Formula & Space group & Case & Theory & Calculated band gap [eV] & lab value \\
\hline
Ni2PtF8 & - & (001) film, about 8 Å thick (on the ordered crystal's own axes), with H for the outermost F & PBEsol+DMFT & 4.63 & - \\
Sr$_{2}$ZnPBi & Cmc2$_{1}$, orthorhombic & (110) facet, thickness t = 8.5 Å & HSE06 hybrid DFT & 0.87 & - \\
intermetallic Sc$_{2}$ZrPd & P4/mmm, tetragonal & (110) facet, thickness t = 7.0 Å & HISS & 0.00 & - \\
IrGe4 & Ccce & (001) surface, 11.4 Å film & r2SCAN meta-GGA & 0.00 & - \\
strontium gold tin sulfide (SrAu$_{2}$SnS$_{4}$) & I222, orthorhombic & - & HSE03 & 1.66 & - \\
LaAuO3 & P21/m & - & BEEF-vdW & 1.81 & - \\
rhombohedral BiBaO$_{3}$ & R$\bar{3}$, rhombohedral & - & HSEsol & 0.98 & - \\
BSe & R$\bar{3}$m, rhombohedral & two-dimensional crystal, layer number N = 1 & r2SCAN+rVV10 & 3.26 & - \\
palladium selenide (Pd$_{5}$Se$_{4}$) & P2$_{1}$/c, monoclinic & - & HSE06 hybrid DFT & 0.00 & - \\
barium molybdenum oxide (BaMoO$_{4}$) & P2$_{1}$/m, monoclinic & - & HISS+SOC & 6.53 & BaMoO4 (scheelite, I41/a): optical gap 4.47 eV (powder, ball-milled 30 min at 850 rpm, crystallite size 27 nm, UV-Vis absorption) \\
intermetallic Ag$_{4}$Al$_{5}$ & I4/mmm, tetragonal & (100) facet, thickness t = 8.6 Å & HSE06 hybrid DFT & 0.00 & - \\
ordered Cs$_{0.2}$Rb$_{0.8}$Br & I4/mmm, tetragonal & - & DFT (PBEsol) & 4.19 & - \\